Calculations on CuHf6N4 [P-3m1] with r2SCAN yield a magnetic moment of 0.00 μB per atom. With r2SCAN, we obtain for TiCo4Ga3 [Im-3m] a magnetic moment of 0.00 μB per atom. Calculations on NiTi7(CO3)16 [P-1] with r2SCAN yield a magnetic moment of 0.00 μB per atom. With r2SCAN, we obtain for Na3PtIn3O8 [R-3m] a magnetic moment of 0.00 μB per atom. With PBEsol, we obtain for Pd6SnSb [P4/mmm] a magnetic moment of 0.00 μB per atom. Calculations on AgGa2AsSe2 [I-4m2] with r2SCAN yield a magnetic moment of 0.00 μB per atom. Calculations on LiLa2CuW4O16 [P1] with HSE06 yield a magnetic moment of 0.00 μB per atom. Calculations on Y2Cu2Cd [P4/mbm] with r2SCAN (remark: the magnetic order is undecided) yield a magnetic moment of 0.06 μB per atom. Calculations on Sr2GaSnN [P2_1/m] with r2SCAN yield a magnetic moment of 0.00 μB per atom. Calculations on Ag8Hg8NiSb7Se16 [P1] with r²SCAN+rVV10 (remark: the magnetic order is undecided) yield a magnetic moment of 0.00 μB per atom. Calculations on Sm2O2Te [I4/mmm] with HSE06+D3 (remark: 4f moments left out) yield a magnetic moment of 0.00 μB per atom. Calculations on AuPN2 [Fdd2] with r2SCAN yield a magnetic moment of 0.00 μB per atom. With HSE06, we obtain for Mg2Te3O8 [C2/c] a magnetic moment of 0.00 μB per atom. With r2SCAN, we obtain for TlCu4Se3 [P4/mmm] a magnetic moment of 0.00 μB per atom. Calculations on CrSbF10 [P2_1/c] with r²SCAN+U (remark: the magnetic order is undecided) yield a magnetic moment of 0.08 μB per atom. With r²SCAN+rVV10, we obtain for La3NbO4Br6 [P6_3/m] a magnetic moment of 0.00 μB per atom.